Calculated properties

With r2SCAN+rVV10, we obtain for the band of the antisymmetric deformation of CH3 bonded to Hf (2 modes per cell) at the reacting site after the step O-H* + HfCp2Me2 → O-Hf(C5H5)2Me* + CH4 on α-cristobalite SiO2(101) with 4.9 single silanols per nm² (1.6 nm² cell) (remark: not checked against measurements; the product may have lower forms) a surface-normal component of the infrared intensity per cell of 2.6 km/mol.